First-principles data

MoOF4(a) → MoF4(a) + O(a) on the Mo(110) facet
functional: optB88-vdW//rev-vdW-DF2
remark: the same calculation in rev-vdW-DF2 missed its lab check; the barrier may be too low, as DFT didn't follow the whole path; it probably has a faster way to split
ETS − EIS, with the adsorbed reactant as initial state: 0.12 eV
ETS − E(gas-phase reactant): -3.59 eV

CH3CH2CH2C* on Si-terminated C54-TiSi2(111)
functional: optB88-vdW//rev-vdW-DF2
remark: the same calculation in rev-vdW-DF2 missed its lab check
energy of formation from CH4(g) and H2(g): 2.95 eV

pristine (010) facet of Pnma NiSi (smallest lattice constant b), surface Si atom (bonded to 4 Ni and Si, and to Br of the adsorbate; 0.1 Å above the adsorbate-free surface's top heavy atom) beside reacted HBr (split into Br (on Si) and H (on Si)), coverage 0.89 × 10¹⁴ cm⁻²
functional: RPBE ΔSCF on r²SCAN+rVV10 geometries
remark: its lab check passed, but had no case like this; the thin slab distorts; the surface is metastable, as it has a lower form; other products may be lower
binding energy Eb of the silicon 2p3/2 level with respect to the Fermi energy after calibration to one experimental line: 99.82 eV
ΔBE(Si 2p3/2) vs. the substrate peak: 0.14 eV

OH-terminated m-HfO2(-111) (terminal OH: 2.3 nm⁻², bridging OH: 2.3 nm⁻²), surface O atom (bonded to W of the adsorbate; accepting an H bond from O; 1.0 Å above the adsorbate-free surface's top heavy atom) beside the adsorbed product of the step O-H* + WF6 → O-WF5* + HF, coverage 0.76 × 10¹⁴ cm⁻²
functional: r²SCAN on r²SCAN+rVV10 geometries
remark: the product may have lower forms
ground-state QTAIM charge of O: -0.85 e
Bader charge of O with the core hole (hole charge included): -0.54 e